cuprite copper(I) oxide, Cl-Cl pair (ClO–ClO), charge -2, atom: Cu with 1 O at 2.09 Å and 6 Cu at 2.41 to 2.69 Å, bonded to the defect's own Cu | r2SCAN ΔSCF (remark: such values missed their lab check, which had only other elements) | change in copper 2p binding energy from its perfect-crystal value: -1.12 eV | initial-state component of the copper 2p XPS chemical shift, referenced to the defect-free host: -1.08 eV | ΔE_B(Cu 2p) due to final-state effects (vs. the pristine host): -0.04 eV
gallium arsenide, Si-Cu pair (SiGa–CuGa), charge -1, atom: Cu with 4 As at 2.35 to 2.37 Å, part of the defect | r2SCAN ΔSCF (remark: such values missed their lab check, which had only other elements; one k-point can split like atoms by about 0.3 eV) | Cu 2p XPS chemical shift vs. Cu on the Ga site (q = -2): 0.29 eV | initial-state component of the Cu 2p XPS chemical shift, referenced to copper substituting for gallium in the -2 charge state: 0.29 eV | final-state contribution to the Cu 2p core-level shift relative to Cu on the Ga site in charge state -2: 0.00 eV